Calculated properties

According to HSE06 on r2SCAN geometries, a Ga atom (neighbours O at 1.83, 1.83 and 1.84 Å; H at 1.60 Å; nearest metal Ga at 3.10 Å; 1.6 Å from the defect) at an O vacancy holding one H (charge +1; as H on metal; the missing O was bonded to 1 In and 2 Ga; nearest metals Ga at 1.7 Å, In at 2.0 Å, Ga at 2.6 Å, Ga at 3.3 Å and In at 3.4 Å) in non-crystalline In-Ga oxide of metal composition In:Ga = 1:2 (remark: such values missed their lab check; a learned potential made the glass) has a quadrupole coupling C_Q of ⁷¹Ga of -10.0 MHz and a field-gradient asymmetry η of 0.49.